PBEsol predicts that a sheet of VZrTiS6 has a DOS near EF (about ±0.2 eV) of 0.530 states/eV per atom, an electron spin polarization in an energy window around EF of 92.48 % and a largest single-site spin moment (m_max) of 0.917 Bohr magnetons.
LDA gives intermetallic SrNi2Ag3 in No. 191 (biaxially strained by +0.5% in the (0001) plane) (remark: doubtful) a DOS near EF (about ±0.2 eV) of 0.561 states/eV per atom.